First-principles data

With r2SCAN+rVV10, we obtain for the reaction O-H* + Ru(EtCp)2 → O-Ru(EtCp)* + EtCpH (Ru(EtCp)2 = bis(ethylcyclopentadienyl)ruthenium) on amorphous HfO2 with 6.7 OH per nm² (1.19 nm² cell) (remark: one patch of a glass that a learned potential made) a Ru–O bond length of the newly formed bond in the product of 2.19 Å. With r2SCAN+rVV10, we obtain for the reaction Ru(chd)(CO)3 → Ru(chd)(CO)2* + CO (Ru(chd)(CO)3 = tricarbonyl(1,3-cyclohexadiene)ruthenium) on Cu₂O(100) with 5.6 bridging OH/nm² (model of native copper oxide) (1.43 nm² cell) a Ru–O bond length of the newly formed bond in the product of 2.29 Å. With r2SCAN+rVV10, we obtain for the reaction O-H* + Ru(EtCp)(dmpd) → O-Ru(dmpd)* + EtCpH (Ru(EtCp)(dmpd) = (2,4-dimethylpentadienyl)(ethylcyclopentadienyl)ruthenium) on methylated amorphous SiO₂ with 2.8 Si-CH₃/nm² and 1.4 OH/nm² (model of SiOCH) (1.45 nm² cell) (remark: one patch of a glass that a learned potential made; the slab may have a lower form) a Ru–O bond length of the newly formed bond in the product of 1.96 Å. With r2SCAN+rVV10, we obtain for the reaction O-H* + RuCp2 → O-Ru(C5H5)* + CpH (RuCp2 = bis(cyclopentadienyl)ruthenium) on a-TiO₂ slab with 4.1 surface OH per nm² (1.46 nm² cell) (remark: one patch of a glass that a learned potential made) a Ru–O bond length of the newly formed bond in the product of 2.10 Å.